Simulation summary

Formula & Space group & System & Theory & Result \\
\hline
cubic Au$_{2}$ZrAl & Fm$\bar{3}$m, cubic & - & DFT-r2SCAN & density 11.78 g/cm³; energy above competing phases 39 meV/atom; cohesive energy 4.61 eV/atom; states at Fermi level 0.30 per eV per atom \\
orthorhombic SrCd$_{3}$ & Cmcm, orthorhombic & - & r²SCAN, from the optical spectrum & plasma energy of the free electrons 4.63 eV \\
BiAuO2 & C2/m & - & DFT-r2SCAN & volume 17.7 Å³ per atom \\
hexagonal Zr$_{5}$Sb$_{3}$As & P6$_{3}$/mcm, hexagonal & - & PBEsol, quasi-harmonic to first order & mean linear thermal expansion at 300 K by PBEsol 10.4 10⁻⁶/K; mean linear thermal expansion from 300 to 1000 K by PBEsol 10.9 10⁻⁶/K; mean Grüneisen parameter at 300 K by PBEsol 1.95; thermal pressure coefficient at 300 K by PBEsol 3.78 MPa/K \\
monoclinic Cs$_{2}$CdTiSe$_{4}$ & C2/c, monoclinic & - & r²SCAN with independent particles and HSE06's gap, at 589 nm & birefringence at 589 nm, if that lies below the direct gap 0.104; refractive index at 589 nm, if that lies below the direct gap 2.41 \\
tetragonal LaYO$_{2}$Te & P4/nmm, tetragonal & temperature: 300 & Boltzmann equation in r²SCAN & mean lattice thermal conductivity at 300 K by the Boltzmann equation in r2SCAN 4.75 W/(m K) \\
Ti3Ru2CuSb3 & Imm2 & - & DFT-HSE06 & computed band gap 0.96 eV \\
monoclinic LaPS$_{4}$ & P2$_{1}$/c, monoclinic & - & r²SCAN+rVV10 & change of the mean refractive index with pressure 23.25 10⁻³ per GPa; largest stress-optic coefficient 27.89 per TPa; largest acousto-optic figure of merit for longitudinal sound 53.87 10⁻¹⁵ s³/kg; largest Brillouin figure n⁷p²/ρv 1126 10⁻⁹ m² s/kg \\